DFT results

Within DFT-PBEsol, a 5-atom antimony nucleus on clean TiN(111) (Ti-terminated) (most favorable adsorption geometry found, cluster unreacted with the surface) (remark: the same calculation in r2SCAN+rVV10 missed its lab check; includes a change of the slab's own moment; a larger cell may hold a lower, longer shape; the slab's magnetism may be an artefact) is found to have a −E_form per atom of the adsorbed cluster, relative to isolated adatoms (positive = stable) of 0.00 eV, an E_detach (one atom to an isolated adatom) of -0.28 eV, a cluster binding energy per atom with respect to atoms in vacuum (> 0 if bound) of 5.04 eV and a binding energy relative to separate adsorbed clusters of 3 and 2 atoms (positive if bound) of -0.25 eV.

Within HSE06+D3(BJ)//r²SCAN+rVV10, supported W_6 cluster on bare β-phase Si₃N₄(0001) (most favorable adsorption geometry found, cluster unreacted with the surface) (remark: the same calculation in r2SCAN+rVV10 missed its lab check; rests on an intact structure that is metastable against reacting with the surface; the program warned about an electronic state; the surface is metastable, as it has a lower form) is found to have a −E_form per atom of the adsorbed cluster, relative to isolated adatoms (positive = stable) of -0.34 eV, a cluster binding energy per atom with respect to atoms in vacuum (> 0 if bound) of 6.51 eV and a binding energy relative to separate adsorbed clusters of 4 and 2 atoms (positive if bound) of -0.73 eV.

Within DFT-PBEsol, Au ad-cluster of 2 atoms on Ru(0001) (most favorable adsorption geometry found, cluster unreacted with the surface) (remark: the same calculation in r2SCAN+rVV10 missed its lab check) is found to have a −E_form per atom of the adsorbed cluster, relative to isolated adatoms (positive = stable) of 0.06 eV, an E_detach (one atom to an isolated adatom) of 0.13 eV, a formation energy per atom with respect to bulk metal of -0.01 eV and a cluster binding energy per atom with respect to atoms in vacuum (> 0 if bound) of 3.74 eV.

Within DFT-PBEsol, a 5-atom Rh cluster on bare GaN(10-10) (lowest form found, unreacted with the surface) (remark: the same calculation in r2SCAN+rVV10 missed its lab check; a larger cell may hold a lower, longer shape) is found to have a −E_form per atom of the adsorbed cluster, relative to isolated adatoms (positive = stable) of 1.15 eV, an E_detach (one atom to an isolated adatom) of 1.69 eV, a formation energy per atom with respect to bulk metal of 1.77 eV, a cluster binding energy per atom with respect to atoms in vacuum (> 0 if bound) of 4.91 eV and a binding energy relative to separate adsorbed clusters of 3 and 2 atoms (positive if bound) of 1.49 eV.

Within rev-vdW-DF2, a 3-atom Ru cluster on α-cristobalite SiO2(101) with 4.9 NH2 per nm² (lowest form found, unreacted with the surface) (remark: the same calculation in r2SCAN+rVV10 missed its lab check; may include a change of the surface itself; an atom lies within the surface; includes the cost of raising sunken adatoms to the surface; rests on an intact structure that is metastable against reacting with the surface; a cluster changed between flat and heaped in this method; the surface is metastable, as it has a lower form) is found to have a −E_form per atom of the adsorbed cluster, relative to isolated adatoms (positive = stable) of 0.85 eV and an E_detach (one atom to an isolated adatom) of 1.46 eV.

Ir ad-cluster of 2 atoms on Al(111) (lowest-energy structure found, surface reactions included) was studied in RPBE (remark: the same calculation in r2SCAN+rVV10 missed its lab check; it reacts with the surface, and a lower structure may well be missing), where its −E_form per atom of the adsorbed cluster, relative to isolated adatoms (positive = stable) equals 0.28 eV, its formation energy per atom with respect to bulk metal equals 0.01 eV and its cluster binding energy per atom with respect to atoms in vacuum (> 0 if bound) equals 6.52 eV.

Within r²SCAN+rVV10, 4-atom Cu cluster on a free-standing MoS₂ monolayer with 1/16 of the top-layer S atoms removed (most favorable adsorption geometry found, cluster unreacted with the surface) (remark: this method missed its lab check; each separated part has a vacancy of its own) is found to have a −E_form per atom of the adsorbed cluster, relative to isolated adatoms (positive = stable) of -0.20 eV, an E_detach (one atom to an isolated adatom) of 0.06 eV and a binding energy relative to separate adsorbed clusters of 2 and 2 atoms (positive if bound) of 0.71 eV.

W_5 cluster adsorbed on W(110) (most favorable adsorption geometry found, cluster unreacted with the surface) was studied in r²SCAN+rVV10 (remark: this method missed its lab check), where its −E_form per atom of the adsorbed cluster, relative to isolated adatoms (positive = stable) equals 0.43 eV, its E_detach (one atom to an isolated adatom) equals 0.42 eV, its formation energy per atom with respect to bulk metal equals 1.02 eV, its cluster binding energy per atom with respect to atoms in vacuum (> 0 if bound) equals 7.33 eV and its binding energy relative to separate adsorbed clusters of 3 and 2 atoms (positive if bound) equals 1.24 eV.

Within r²SCAN+rVV10, a 3-atom Bi cluster on the bare (001) surface of tetragonal, β-Mo₂N-type W₂N (most favorable adsorption geometry found, cluster unreacted with the surface) (remark: this method missed its lab check; the slab's magnetism may be an artefact; the surface is metastable, as it has a lower form) is found to have a −E_form per atom of the adsorbed cluster, relative to isolated adatoms (positive = stable) of -0.58 eV and a cluster binding energy per atom with respect to atoms in vacuum (> 0 if bound) of 4.01 eV.

Within r²SCAN+rVV10, Co_6 cluster on the clean distorted cubic TaN(100) surface (most favorable adsorption geometry found, cluster unreacted with the surface) (remark: this method missed its lab check; the slab's magnetism may be an artefact; a soft, vacancy-free slab, unlike the real crystal) is found to have a −E_form per atom of the adsorbed cluster, relative to isolated adatoms (positive = stable) of 0.85 eV, an E_detach (one atom to an isolated adatom) of 1.09 eV, a cluster binding energy per atom with respect to atoms in vacuum (> 0 if bound) of 3.72 eV, a binding energy relative to separate adsorbed clusters of 4 and 2 atoms (positive if bound) of 1.47 eV and a binding energy relative to separate adsorbed clusters of 3 and 3 atoms (positive if bound) of 1.34 eV.

Within DFT-PBEsol, a 3-atom Mo cluster on Si(100)-(2×1), with one F on each dimer atom (lowest form found, including any reaction with the surface) (remark: the same calculation in r2SCAN+rVV10 missed its lab check; an atom lies within the surface; includes the cost of raising sunken adatoms to the surface; it reacts with the surface, and a lower structure may well be missing) is found to have a −E_form per atom of the adsorbed cluster, relative to isolated adatoms (positive = stable) of 0.63 eV.

the clean InP(110) surface with an adsorbed Cu_6 cluster (most favorable adsorption geometry found, cluster unreacted with the surface) was studied in rev-vdW-DF2 (remark: the same calculation in r2SCAN+rVV10 missed its lab check; an atom lies within the surface; may include a change of the surface itself; includes the cost of raising sunken adatoms to the surface; rests on an intact structure that is metastable against reacting with the surface), where its −E_form per atom of the adsorbed cluster, relative to isolated adatoms (positive = stable) equals 0.56 eV and its E_detach (one atom to an isolated adatom) equals 0.68 eV.

a 3-atom Cu cluster on bare GaAs(110) (lowest form found, unreacted with the surface) was studied in rev-vdW-DF2 (remark: the same calculation in r2SCAN+rVV10 missed its lab check), where its −E_form per atom of the adsorbed cluster, relative to isolated adatoms (positive = stable) equals 0.53 eV, its formation energy per atom with respect to bulk metal equals 0.99 eV and its cluster binding energy per atom with respect to atoms in vacuum (> 0 if bound) equals 2.61 eV.

a 6-atom Ag cluster on Ta(110) (lowest form found, unreacted with the surface) was studied in DFT-PBEsol (remark: the same calculation in r2SCAN+rVV10 missed its lab check), where its −E_form per atom of the adsorbed cluster, relative to isolated adatoms (positive = stable) equals 0.04 eV, its E_detach (one atom to an isolated adatom) equals -0.01 eV, its formation energy per atom with respect to bulk metal equals -0.30 eV, its cluster binding energy per atom with respect to atoms in vacuum (> 0 if bound) equals 3.39 eV, its binding energy relative to separate adsorbed clusters of 4 and 2 atoms (positive if bound) equals 0.03 eV and its binding energy relative to separate adsorbed clusters of 3 and 3 atoms (positive if bound) equals 0.04 eV.

Pd_6 on clean α-Al₂O₃(0001) (most favorable adsorption geometry found, cluster unreacted with the surface) was studied in HSE06+D3(BJ)//r²SCAN+rVV10 (remark: the same calculation in r2SCAN+rVV10 missed its lab check; the flat form isn't level), where its −E_form per atom of the adsorbed cluster, relative to isolated adatoms (positive = stable) equals 0.81 eV, its cluster binding energy per atom with respect to atoms in vacuum (> 0 if bound) equals 2.36 eV and its binding energy relative to separate adsorbed clusters of 4 and 2 atoms (positive if bound) equals 1.87 eV.

a 6-atom aluminum nucleus on the surface of monolayer WS₂ (most favorable adsorption geometry found, cluster unreacted with the surface) was studied in r²SCAN+rVV10 (remark: this method missed its lab check; a larger cell may hold a lower, longer shape), where its −E_form per atom of the adsorbed cluster, relative to isolated adatoms (positive = stable) equals 1.22 eV, its E_detach (one atom to an isolated adatom) equals 2.18 eV, its formation energy per atom with respect to bulk metal equals 1.42 eV, its cluster binding energy per atom with respect to atoms in vacuum (> 0 if bound) equals 2.32 eV, its binding energy relative to separate adsorbed clusters of 4 and 2 atoms (positive if bound) equals 2.77 eV and its binding energy relative to separate adsorbed clusters of 3 and 3 atoms (positive if bound) equals 3.26 eV.

Within DFT-PBEsol, Ag ad-cluster of 5 atoms on Cu(100) (most favorable adsorption geometry found, cluster unreacted with the surface) (remark: the same calculation in r2SCAN+rVV10 missed its lab check; a larger cell may hold a lower, longer shape) is found to have a −E_form per atom of the adsorbed cluster, relative to isolated adatoms (positive = stable) of 0.21 eV, an E_detach (one atom to an isolated adatom) of 0.23 eV, a formation energy per atom with respect to bulk metal of 0.11 eV, a cluster binding energy per atom with respect to atoms in vacuum (> 0 if bound) of 2.98 eV and a binding energy relative to separate adsorbed clusters of 3 and 2 atoms (positive if bound) of 0.31 eV.

Within DFT-PBEsol, W_6 on monolayer h-BN (most favorable adsorption geometry found, cluster unreacted with the surface) (remark: the same calculation in r2SCAN+rVV10 missed its lab check) is found to have a −E_form per atom of the adsorbed cluster, relative to isolated adatoms (positive = stable) of 5.17 eV, an E_detach (one atom to an isolated adatom) of 6.92 eV, a formation energy per atom with respect to bulk metal of 3.65 eV, a cluster binding energy per atom with respect to atoms in vacuum (> 0 if bound) of 5.49 eV, a binding energy relative to separate adsorbed clusters of 4 and 2 atoms (positive if bound) of 8.33 eV and a binding energy relative to separate adsorbed clusters of 3 and 3 atoms (positive if bound) of 7.47 eV.

Within RPBE, the clean TiC(100) surface with an adsorbed Rh_3 cluster (most favorable adsorption geometry found, cluster unreacted with the surface) (remark: the same calculation in r2SCAN+rVV10 missed its lab check; rests on an intact structure that is metastable against reacting with the surface) is found to have a −E_form per atom of the adsorbed cluster, relative to isolated adatoms (positive = stable) of 0.46 eV, an E_detach (one atom to an isolated adatom) of 0.65 eV, a formation energy per atom with respect to bulk metal of 0.89 eV and a cluster binding energy per atom with respect to atoms in vacuum (> 0 if bound) of 4.10 eV.

a cluster of 4 Mn atoms on graphene (most favorable adsorption geometry found, cluster unreacted with the surface) was studied in DFT-PBEsol (remark: the same calculation in r2SCAN+rVV10 missed its lab check), where its −E_form per atom of the adsorbed cluster, relative to isolated adatoms (positive = stable) equals 1.42 eV, its E_detach (one atom to an isolated adatom) equals 2.02 eV, its cluster binding energy per atom with respect to atoms in vacuum (> 0 if bound) equals 1.90 eV and its binding energy relative to separate adsorbed clusters of 2 and 2 atoms (positive if bound) equals 2.96 eV.

Within rev-vdW-DF2, the clean MgO(100) surface with an adsorbed Ag_5 cluster (most favorable adsorption geometry found, cluster unreacted with the surface) (remark: the same calculation in r2SCAN+rVV10 missed its lab check) is found to have a −E_form per atom of the adsorbed cluster, relative to isolated adatoms (positive = stable) of 1.01 eV, an E_detach (one atom to an isolated adatom) of 1.19 eV, a formation energy per atom with respect to bulk metal of 1.19 eV, a cluster binding energy per atom with respect to atoms in vacuum (> 0 if bound) of 1.58 eV and a binding energy relative to separate adsorbed clusters of 3 and 2 atoms (positive if bound) of 1.24 eV.

Within r²SCAN+rVV10, Pd ad-cluster of 6 atoms on Co(0001) (most favorable adsorption geometry found, cluster unreacted with the surface) (remark: this method missed its lab check; a larger cell may hold a lower, longer shape) is found to have a −E_form per atom of the adsorbed cluster, relative to isolated adatoms (positive = stable) of 0.47 eV, an E_detach (one atom to an isolated adatom) of 1.06 eV, a cluster binding energy per atom with respect to atoms in vacuum (> 0 if bound) of 4.36 eV, a binding energy relative to separate adsorbed clusters of 4 and 2 atoms (positive if bound) of 1.37 eV and a binding energy relative to separate adsorbed clusters of 3 and 3 atoms (positive if bound) of 1.20 eV.

the clean TaC(100) surface with an adsorbed Pt_5 cluster (most favorable adsorption geometry found, cluster unreacted with the surface) was studied in r²SCAN+rVV10 (remark: this method missed its lab check; a larger cell may hold a lower, longer shape), where its −E_form per atom of the adsorbed cluster, relative to isolated adatoms (positive = stable) equals 0.58 eV, its E_detach (one atom to an isolated adatom) equals 0.84 eV, its formation energy per atom with respect to bulk metal equals 0.46 eV, its cluster binding energy per atom with respect to atoms in vacuum (> 0 if bound) equals 5.65 eV and its binding energy relative to separate adsorbed clusters of 3 and 2 atoms (positive if bound) equals 0.79 eV.

Within r²SCAN+rVV10, a 5-atom Au cluster on Rh(111) (lowest form found, unreacted with the surface) (remark: this method missed its lab check; a larger cell may hold a lower, longer shape; the slab's magnetism may be an artefact) is found to have a −E_form per atom of the adsorbed cluster, relative to isolated adatoms (positive = stable) of 0.26 eV, an E_detach (one atom to an isolated adatom) of 0.48 eV, a formation energy per atom with respect to bulk metal of 0.09 eV, a cluster binding energy per atom with respect to atoms in vacuum (> 0 if bound) of 3.73 eV and a binding energy relative to separate adsorbed clusters of 3 and 2 atoms (positive if bound) of 0.60 eV.

the Ni_4 cluster on a 1T-HfS₂ monolayer (most favorable adsorption geometry found, cluster unreacted with the surface) was studied in rev-vdW-DF2 (remark: the same calculation in r2SCAN+rVV10 missed its lab check), where its −E_form per atom of the adsorbed cluster, relative to isolated adatoms (positive = stable) equals -0.37 eV, its E_detach (one atom to an isolated adatom) equals -0.53 eV, its formation energy per atom with respect to bulk metal equals 0.80 eV and its binding energy relative to separate adsorbed clusters of 2 and 2 atoms (positive if bound) equals 0.13 eV.

a 6-atom palladium nucleus on the surface of monolayer WSe₂ (most favorable adsorption geometry found, cluster unreacted with the surface) was studied in rev-vdW-DF2 (remark: the same calculation in r2SCAN+rVV10 missed its lab check), where its −E_form per atom of the adsorbed cluster, relative to isolated adatoms (positive = stable) equals 0.49 eV, its E_detach (one atom to an isolated adatom) equals 0.77 eV, its formation energy per atom with respect to bulk metal equals 1.57 eV, its cluster binding energy per atom with respect to atoms in vacuum (> 0 if bound) equals 2.46 eV, its binding energy relative to separate adsorbed clusters of 4 and 2 atoms (positive if bound) equals 1.42 eV and its binding energy relative to separate adsorbed clusters of 3 and 3 atoms (positive if bound) equals 1.58 eV.

Within r²SCAN+rVV10, a 2-atom Cu cluster on bare hexagonal La2O3(0001) (most favorable adsorption geometry found, cluster unreacted with the surface) (remark: this method missed its lab check) is found to have a −E_form per atom of the adsorbed cluster, relative to isolated adatoms (positive = stable) of 0.84 eV, an E_detach (one atom to an isolated adatom) of 1.69 eV, a formation energy per atom with respect to bulk metal of 1.89 eV and a cluster binding energy per atom with respect to atoms in vacuum (> 0 if bound) of 2.24 eV.

Within r²SCAN+rVV10, Au ad-cluster of 3 atoms on Ti(0001) (most favorable adsorption geometry found, cluster unreacted with the surface) (remark: this method missed its lab check; the slab's magnetism may be an artefact) is found to have a −E_form per atom of the adsorbed cluster, relative to isolated adatoms (positive = stable) of 0.09 eV, an E_detach (one atom to an isolated adatom) of 0.15 eV, a formation energy per atom with respect to bulk metal of -0.70 eV and a cluster binding energy per atom with respect to atoms in vacuum (> 0 if bound) of 4.52 eV.

Within RPBE, Al ad-cluster of 3 atoms on Mo(110) (most favorable adsorption geometry found, cluster unreacted with the surface) (remark: the same calculation in r2SCAN+rVV10 missed its lab check) is found to have a −E_form per atom of the adsorbed cluster, relative to isolated adatoms (positive = stable) of 0.22 eV, an E_detach (one atom to an isolated adatom) of 0.33 eV, a formation energy per atom with respect to bulk metal of -0.60 eV and a cluster binding energy per atom with respect to atoms in vacuum (> 0 if bound) of 3.75 eV.

Within DFT-PBEsol, a 3-atom Ru cluster on bare WC(0001), ending in W (lowest form found, unreacted with the surface) (remark: the same calculation in r2SCAN+rVV10 missed its lab check) is found to have a −E_form per atom of the adsorbed cluster, relative to isolated adatoms (positive = stable) of 0.22 eV, an E_detach (one atom to an isolated adatom) of 0.45 eV, a formation energy per atom with respect to bulk metal of 0.52 eV and a cluster binding energy per atom with respect to atoms in vacuum (> 0 if bound) of 7.24 eV.

Within rev-vdW-DF2, the clean AlN(10-10) surface with an adsorbed Cu_2 cluster (most favorable adsorption geometry found, cluster unreacted with the surface) (remark: the same calculation in r2SCAN+rVV10 missed its lab check; the flat form isn't level) is found to have a −E_form per atom of the adsorbed cluster, relative to isolated adatoms (positive = stable) of 0.49 eV, an E_detach (one atom to an isolated adatom) of 0.99 eV, a formation energy per atom with respect to bulk metal of 0.97 eV and a cluster binding energy per atom with respect to atoms in vacuum (> 0 if bound) of 2.63 eV.